compound; system; method; remark; vacuum work function [eV]
Mo3TaSe8; nanosheet; r2SCAN+rVV10; -; 5.50
ZrHfSe3Te; nanosheet, in-plane strain: +1%, biaxial; GGA-PBE; doubtful; 4.94
NbMoS3Se; sheet; GGA-PBE; doubtful; 5.97
VWS2Te2; nanosheet; DFT-LDA; doubtful; 4.91
VHfS4; nanosheet; DFT-LDA; -; 5.94
SnZrS2Se2; nanosheet, in-plane strain: -3%, biaxial; GGA-PBE; doubtful; 5.71
iridium dioxide; nanosheet, in-plane strain: +0.5%, biaxial; r2SCAN+SOC; -; 6.60
HgGeTe2; nanosheet; r2SCAN+D3(BJ); doubtful; 5.16
ReMoS3Se; nanosheet, in-plane strain: -1%, biaxial; GGA-PBE; doubtful; 4.19
GeSb2Se4; sheet, +4.8% biaxial strain in its plane; HSE06 hybrid DFT; doubtful: the step to a band edge, which was taken from another method's bands, may not hold here; 6.26
niobium(IV) telluride; nanosheet, lattice parameters set to MoTe2 values; GGA-PBEsol; -; 4.91
Nb2NiS5; sheet; GGA-PBE; -; 5.63
cobalt diiodide; nanosheet; HSE06 hybrid DFT; doubtful: this k-mesh is coarse for a metal; 5.20
TiOBr; sheet; r2SCAN meta-GGA; -; 4.84
GaHgSSe; nanosheet; DFT-LDA; doubtful; 6.02
TiSe2; sheet; DFT-LDA; -; 5.53
MoTaS4; nanosheet, in-plane strain: +1.6%, biaxial; r2SCAN meta-GGA; -; 6.11
WZrS3Se; sheet; DFT-LDA; doubtful; 6.00
tungsten telluride; nanosheet; r2SCAN meta-GGA; -; 4.65
Bi2CrS2Te2; nanosheet; GGA-PBE; doubtful; 4.01
NbHfSe4; nanosheet; WC; -; 5.06
MnFeBr4; sheet, +2% uniaxial strain in its plane, at right angles to a shortest lattice vector; GGA-PBEsol; -; 5.22
SnSeTe; sheet; DFT-LDA; doubtful; 5.45
vanadium(IV) telluride; nanosheet, in-plane uniaxial ε = +2.25%, ⊥ shortest lattice translation, other dimensions kept constant; GGA-PBE; -; 4.63